First-principles data

DFT (PBEsol) gives IrCoAl2 (space group P4/mmm) a magnetic moment per atom of 0.04 μ_B/atom.
WC gives TiNi4Au (space group F-43m) (at 10 GPa) a DOS within ~0.2 eV of E_F of 0.622 states/eV per atom.
r2SCANh gives ordered Li2Sn0.5Si0.5S3 (space group P1) (ε_[100] = +1.5%, uniaxial) a calculated E_gap of 3.56 eV.
DFT (PBEsol) predicts that Co5B2 (space group C2/c) has a K_0 of 273 GPa.
DFT (PBEsol) gives TlBiSTe (space group R3m) an elastic stiffness constant C33 of 46.18 GPa, an elastic stiffness constant C44 of 30.05 GPa, a ν_VRH of 0.268, a speed of sound (longitudinal, polycrystalline) of 2.898 km s⁻¹, a v_t (polycrystal) of 1.631 km s⁻¹ and a Debye temperature (elastic) of 174.2 K.
MS-PBEl gives Al3B4N6As (space group R3m) (+1.6% biaxial strain in the (0001) plane, other dimensions held) a DOS within ~0.4 eV of E_F of 0.051 states/eV per atom, an E(ε) − E(0) of 6.556 meV per atom and an average in-plane stress (tensile positive) of 7.655 GPa.
DFT (r2SCAN) predicts that AuAg (space group I41/amd) (initial structure Fddd) has an average volume per atom of 17.4 Å3/atom.
DFT (PBEsol) gives Zr3Pt2Si4 (space group C2/m) (+1.5% equibiaxial strain in (010), other strain components zero) a R at 589 nm of 53.22 %, a real part of the complex refractive index at 589 nm of 3.376, an imaginary part of the refractive index at 589 nm of 3.117, a real part of the complex refractive index at 193 nm of 1.949 and an imaginary part of the refractive index at 193 nm of 2.517.